Computed values

When HgCdSSe (No. 156) is calculated with r²SCAN (remark: without LO-TO splitting), the highest optical phonon frequency at Γ is 256 cm-1.
When Cd₅MgSe₂Te₄ (No. 156) is calculated with GGA-PBEsol (remark: without LO-TO splitting), the highest optical phonon frequency at Γ is 271 cm-1.